CaICl2 (space group P-1) / r²SCAN+rVV10 shifted to the HSE06 gap / n(0) 1.76 / clamped-ion dielectric permittivity ε(∞) 3.11 / refractive index at a wavelength of 589 nm 1.84 / zero-frequency electronic birefringence Δn(0) 0.273 / birefringence at a wavelength of 589 nm 0.364 / threshold energy for direct absorption of 1 per micrometer 2.05 eV
Y4ZnN2S (space group P-6m2) / r²SCAN / principal component of the electric field gradient at the zinc site -8.91 ×10²¹ V/m² / EFG asymmetry (Zn) 0.00 / absolute value of eQV_zz/h at the zinc nucleus 26.3 MHz / highest Zn NQR frequency 7.88 MHz / principal component of the electric field gradient at the nitrogen site 0.06 ×10²¹ V/m² / EFG asymmetry (N) 0.00
Ta2NbGe6 (space group C222) / r²SCAN / closest Ge–Ge contact distance 2.65 angstrom / shortest Ta–Ge distance 2.67 angstrom / shortest Nb–Ge distance 2.68 angstrom
CaSc2Pd4Zn (space group R-3m) / r²SCAN / shortest Pd–Zn distance 2.59 angstrom / shortest Sc–Pd distance 2.68 angstrom / shortest Ca–Pd distance 2.97 angstrom
CuTiF6 (copper(II) hexafluorotitanate) (space group C2/c) / r²SCAN / E_form -2.96 eV per atom
ZrTi2Te4 (space group C2/m) / r²SCAN+rVV10 / volume 25.7 Å3/atom
Mg3Rh5Si2 (space group P4/mbm) / r²SCAN / absorptive part of the interband relative permittivity at 3 eV 8.7 / absorptive part of the interband relative permittivity at 5 eV 6.2
Ca3Al4Si6 (space group P-3m1) / r²SCAN / absorptive part of the interband relative permittivity at 3 eV 23 / absorptive part of the interband relative permittivity at 5 eV 9.7